Simulation summary

formula	symmetry	method	calculated band gap [eV]
B₂Ni₃O₆	Pnnm, #58	HSE06	4.9
CrKSe₂	R3m, #160	r2SCAN	1.2
Br₅CuRb₂	I4mm, #107	HSE06	0.9
Cl₂Cs₃F₆Re	C2/m, #12	HSE06	2.0